DFT results

According to r²SCAN, the point defect Ag_{Mg} in karrooite (magnesium dititanate) (Cmcm, no. 63) (1 in 6) has a total spin moment per cell of 1 Bohr magnetons and a maximum local spin moment of 0.481 Bohr magnetons.